Computed values

crystal; symmetry; system; functional; distance between the Cu-Cu neighbours that the load stretches most (at 0% tensile strain) [Å]; distance between the Cu-Cu neighbours that the load stretches most (at 1% tensile strain) [Å]; distance between the Cu-Cu neighbours that the load stretches most (at 2.5% tensile strain) [Å]; distance between the Cu-Cu neighbours that the load stretches most (at 5% tensile strain) [Å]; distance between the Cu-Cu neighbours that the load stretches most (at 7.5% tensile strain) [Å]; distance between the Cu-Cu neighbours that the load stretches most (at 10% tensile strain) [Å]
Cu; #225; uniaxial tension along [111] superimposed on a constant hydrostatic pressure of 8 GPa, other stress components relaxed, stress and strain relative to the hydrostatic state; r²SCAN; 2.490; 2.504; 2.527; 2.565; 2.604; 2.644